compound  space group  system  method  remark  result  lab value
YScCu  I4mm, #107  -  hybrid DFT (HSE06)  doubtful: it includes the strain energy of another functional's geometry  energy of formation -0.1 eV per atom  -
Mg6In2Ga(10-10) slab  P-62m, #189  13.9 Å thick  HSEsol+SOC  doubtful: it includes the strain energy of another functional's geometry  surface energy 0.8 J/m²  -
Mo7RuN8  P3m1, #156  C(N) (site 4 of 4), sublattice concentration 1/16  OFR2  doubtful: it includes the strain energy of another functional's geometry  substitution energy 1.2 eV  -
NbMoPt14  P4/mmm, #123  V(Pt)⁰ (site 1 of 5), periodic cell with 32 atoms  HSE12s  -  density of states within about 0.4 eV of the Fermi level 0.681 states/eV per atom  -
CdZn4S2Te3(11-20) slab  R3m, #160  4.2 Å thick  PBEsol+D3(BJ)  doubtful: it includes the strain energy of another functional's geometry  surface energy 0.5 J/m²  -
In8TeSeS2  Cm, #8  -  hybrid DFT (HSE06)  doubtful: it includes the strain energy of another functional's geometry  energy of formation -0.3 eV per atom  -
TiMo3Se3Te5  P1  neutral Ti-on-Mo antisite (next to 1 Se and 5 Te), 24-atom cell  rVV10  doubtful: it relaxed to a cell whose proportions differ from the given one's by over 8%  density of states within about 0.4 eV of the Fermi level 0.690 states/eV per atom  -
delafossite copper indium oxide  R-3m, #166  Nb(In), x_Nb = 14.3%  DFT (r2SCAN)  doubtful: the moment doesn't fit the electron count, so bands are partly filled on this k-mesh  net spin moment of the cell 0.888 μB; largest spin moment on one atom 0.728 μB  -
Cs5CuSb2  R-3m  (11-20) surface, 6.3 Å film  hybrid DFT (HSE06)  -  calculated smallest direct gap 0.609 eV  -
chalcopyrite silver aluminum telluride  -  Sn(Te), sublattice concentration 1/16  M05-2X  doubtful  calculated widest gap near the Fermi level 3.429 eV  undoped AgAlTe2 (chalcopyrite, I-42d): band gap = 2.35 eV
Cu2CoCrO4  C2/m, #12  N(O) (next to 3 Co and 1 Cu), sublattice concentration 1/16  DFT (r2SCAN)  doubtful  net spin moment of the cell 1 μB  -
Ag2Ga2S3Te  C2  P substituting for S (site 1 of 2), 1 in 12  DFT (r2SCAN)  doubtful  net spin moment of the cell 0.333 μB; largest spin moment on one atom 0.089 μB  -
CaMgAuAl(001) slab  C2/m, #12  15.1 Å thick  hybrid DFT (HSE06)  -  calculated band gap 0.0 eV  -
Ti4CoGe3(101) slab  I4/mcm, #140  6.6 Å thick  DFT (PBEsol)  -  surface energy 2.0 J/m²  -
CuAlSeTe  Cc, #9  -  MS0  -  hole mass (harmonic mean over directions) 0.356 m_e  -
Zr3NbN3(010) slab  Cmcm, #63  9.0 Å thick  hybrid DFT (HSE06)  -  work function 2.5 eV  -
Ta2C (tantalum hemicarbide)  P-31m, #162  (10-10) facet, 12.4 Å thick  hybrid DFT (HSE06)  -  calculated band gap 0.0 eV  bulk Ta2C (hexagonal L'3 type, P63/mmc): band gap = 0 eV (a metal, no gap)
Ag2HgBr4 (silver tetrabromomercurate)  I-42m, #121  (101) facet, 10.7 Å thick  DFT (r2SCAN)  -  mean distance to the nearest neighbour 2.619 Å; distance between the film's outermost nuclei 9.628 Å; shortest distance between two atoms 2.579 Å  -
Sr2MnTe2F2  P-4m2, #115  Bi(Mn), sublattice concentration 1/4  DFT (PBEsol)  -  substitution energy 1.4 eV  -
TiIrO4  I41md  -  SevenNet-0 (machine-learned potential)  -  bulk modulus 219 GPa  -
Ag2Cu4O7F  C2  far pair  hybrid DFT (HSE06)  doubtful: it includes the strain energy of another functional's geometry  interaction energy of the pair (negative for attraction) -0.276 eV  -
SrBi2O4  C2/m, #12  Zr(Bi) (site 2 of 2), sublattice concentration 1/8  DD-r²SCANH  doubtful  calculated widest gap near the Fermi level 2.149 eV  -
In2TeS4  I4/m, #87  -  SCAN  doubtful: it includes the strain energy of another functional's geometry  energy of formation -0.5 eV per atom  -
Mg3TiRh4  R-3m, #166  -  DFT (PBEsol)  without LO-TO splitting  top optical phonon 330 cm⁻¹  -
NdFe4Al8  I4/mmm  neutral Fe-on-Al antisite (14-fold site), 26-atom cell  DFT (PBEsol)  -  mean outward shift of the defect site's first shell of neighbours -0.035 Å; largest shift of a host atom 0.070 Å  -
Pb4ZnCdSn2Te8  I4/mmm, #139  -  PET-OMat-S (machine-learned potential)  -  elastic Debye temperature 160.7 K  -
MgHgZn2Se2S2  Cm, #8  -  DFT (PBEsol)  -  volume 23 Å³ per atom  -
CoPd3Zr2Si4  C222, #21  -  PET-OMat-S (machine-learned potential)  -  transverse speed of sound in a polycrystal 2.917 km/s; elastic Debye temperature 391.4 K  -
Na2PbMnCl6  R3, #146  Mn(Cl)⁰ (site 2 of 2), periodic cell with 30 atoms  hybrid DFT (HSE06)  -  calculated widest gap near the Fermi level 1.624 eV; calculated gap between filled and empty levels 1.504 eV; net spin moment of the cell 19 μB; largest spin moment on one atom 4.611 μB  -
Zr3Ti2Pt  Cmmm, #65  -  DFT (PBEsol)  -  density of states within about 0.4 eV of the Fermi level 1.223 states/eV per atom; energy of mixing from Ti5Pt and Zr5Pt in the Cmmm structure 13.78 meV/atom  -
fluorite-type PtAl2  Fm-3m  (311) surface, 10.7 Å film  DFT (r2SCAN)  -  work function 4.4 eV  -
Ba2SnTiO6  Fm-3m, #225  -  DFT-LDA  -  energy of formation -3.0 eV per atom  -